Crystal & Case & Theory & Remark & Result \\
\hline
titanium adatom layer on the silicon-terminated (111) surface of TiSi2 in the C54 structure & simulation cell of 1.36 nm² in the surface plane & optB88-vdW//rev-vdW-DF2 & not checked against measurements; lies above a mixture of thinner and denser layers in rev-vdW-DF2; the program warned about an electronic state; may be far too high, as forms that rebuild the surface were set aside & mean formation energy per adsorbate (13.2 per nm², against Ti(s)) 0.04 eV \\
NH2 adsorbate layer on the mixed Mo–Si termination of tetragonal MoSi2(110) & simulation cell of 1.25 nm² in the surface plane & rev-vdW-DF2 & not checked against measurements & mean formation energy per adsorbate (0.8 per nm², against NH3(g) and H2(g)) -0.89 eV; mean formation energy per adsorbate (3.2 per nm², against NH3(g) and H2(g)) -0.77 eV; mean formation energy per adsorbate (5.6 per nm², against NH3(g) and H2(g)) -0.64 eV; mean formation energy per adsorbate (7.2 per nm², against NH3(g) and H2(g)) -0.60 eV; mean formation energy per adsorbate (8.8 per nm², against NH3(g) and H2(g)) -0.54 eV \\